{"formula": "clean (110) facet of W", "case": "reaction HfCp(NMe2)3 → Hf(C5H5)(NMe2)2* + NMe2* (HfCp(NMe2)3 = (cyclopentadienyl)tris(dimethylamido)hafnium) at a full inhibitor layer of ethanethiol (bound by EtSH → C2H5S* + ½ H2; 6.1 per nm²), less one molecule per cell,, cell footprint 1.48 nm²", "xc": "r2SCAN+rVV10", "remark": "not checked against measurements; from a constrained structure, not a true saddle; the inhibitors move aside, over an unknown barrier", "transition-state energy relative to the separated reactants [eV]": 2.81, "activation energy from the adsorbed state [eV]": 3.42, "ΔE_TS = E_TS(with inhibitor) − E_TS(without inhibitor), best site on each surface [eV]": 5.78}
{"formula": "amorphous SiO2 with 4.1 OH per nm²", "case": "reaction [C2H3O2]* + Ru(EtCp)2 → EtCp* + [C2H3O2]Ru(EtCp) (Ru(EtCp)2 = bis(ethylcyclopentadienyl)ruthenium) at a full inhibitor layer of acetic acid (bound by AcOH + OH* → C2H3O2* + H2O; 3.4 per nm²), less one molecule per cell,, 1.45 nm² cell", "xc": "optB88-vdW//r2SCAN+rVV10", "remark": "not checked against measurements; from a constrained structure, not a true saddle; one patch of a glass that a learned potential made; the slab has a lower form", "transition-state energy relative to the separated reactants [eV]": 1.79, "activation energy from the adsorbed state [eV]": 2.82}